Within PBEsol, MoHfGe [Pnma] (uniaxial ε_[010] = +1.5%, ε⊥ = 0) is found to have a density of states within about 0.4 eV of the Fermi level of 0.467 states/eV per atom, an energy relative to the unstrained cell of 2.850 meV/atom and a uniaxial stress, positive in tension of 3.576 GPa.